At the r²SCAN+rVV10 level, trigonal ErYSeO6 in P312 shows a density of 6.30 g/cm³ and an E_hull (compound itself excluded from the hull) of 184 meV per atom. At the DFT (r2SCAN) level, orthorhombic Ta3Fe6ZnGeSb in Imm2 shows a ΔEf of -0.02 eV per atom.